Computed values

The (100) facet of V₇Pt intermetallic in I4/mmm (film thickness 10.5 Å) was studied in PBEsol, where its surface formation energy equals 2.89 J m⁻².
The (001) surface of Sc2Mo2C3 in C2/m (15.5 Å film) was studied in PET-OMat-S (machine-learned potential), where its surface formation energy equals 1.70 J m⁻².
Within SevenNet-0 (machine-learned potential), the (110) facet of ScRhCoIn intermetallic in F-43m (film thickness 8.8 Å) is found to have a surface formation energy of 1.42 J m⁻².
The (111) facet of Mg₆Bi₂N (magnesium bismuth nitride) in Fm-3m (film thickness 5.2 Å) was studied in HSE06 (remark: doubtful: it includes the strain energy of another functional's geometry), where its surface formation energy equals 0.60 J m⁻².
Within PBEsol, the (11-20) facet of SrCuBi intermetallic in R3m (film thickness 9.1 Å) is found to have a surface formation energy of 0.70 J m⁻².
Within PBEsol, the (0001) facet of Sc₄Pd₂Ag intermetallic in R-3m (film thickness 7.4 Å) is found to have a surface formation energy of 1.08 J m⁻².
The (010) facet of Ag₂CuAl₄ intermetallic in Imm2 (film thickness 9.6 Å) was studied in r2SCAN, where its surface formation energy equals 1.09 J m⁻².
Within MS-PBEl, the (110) facet of ThNiSi (thorium nickel silicide) in I4₁md (film thickness 10.0 Å) (remark: doubtful: it includes the strain energy of another functional's geometry) is found to have a surface formation energy of 1.55 J m⁻².